compound; space group; case; method; remark; result
Ni₄Ir; -; (100) film, t_film ≈ 8 Å, surface ∥ parent {310}_cubic, outermost Ni → Pt; r²SCAN; -; "DOS near E_F (about ±0.2 eV) 1.064 states/eV per atom; spin polarisation of the electronic states near the Fermi level -52.72 %; maximum spin magnetic moment on a single atom 0.899 Bohr magnetons"
BiTi₄N₂S(112̄0) surface; P6̄m2; slab thickness = 8.0 Å; WC; -; DOS near E_F (about ±0.2 eV) 0.668 states/eV per atom
B11 AgTi; -; -; HSE06; -; DOS near E_F (about ±0.4 eV) 0.307 states/eV per atom
GeCu₂O₄; C2/c; zinc-on-germanium substitution, 1/4 substitution; r²SCAN; -; "cell spin magnetic moment 0.001 Bohr magnetons; maximum spin magnetic moment on a single atom 0.535 Bohr magnetons"
Au4AgCu2; Pbam; neutral Au-on-Ag antisite, 28-atom cell; HSE03; -; DOS near E_F (about ±0.4 eV) 0.265 states/eV per atom
PtCoMn4; P21/m; -; PET-OMat-S (machine-learned potential); -; elastic Debye temperature θ_D 371.2 K
LaRhNiSnAs; P4/nmm; (100) surface, 8.6 Å film; LDA; -; WF 4.25 eV
CdCrO₆I; P312; -; PBEsol+DMFT; not the ground state; "largest persistent d-electron local moment in the paramagnet 2.902 Bohr magnetons; largest equal-time local magnetic moment of any d shell 3.056 Bohr magnetons"